{"formula": "ScVFe4", "sg": "F-43m", "case": "neutral interstitial C atom (C_i), 24 atoms/cell", "xc": "PBEsol+DMFT", "maximum PM-phase persistent d-shell moment [μ_B]": 1.214, "largest instantaneous d-shell magnetic moment [μ_B]": 2.163}
{"formula": "Fe2RhAu", "sg": "P4/mmm", "case": "Ga incorporated on the Au sublattice (Ga_Au), 1 of 8 replaced", "xc": "PBEsol+DMFT", "maximum PM-phase persistent d-shell moment [μ_B]": 2.657, "largest instantaneous d-shell magnetic moment [μ_B]": 2.850}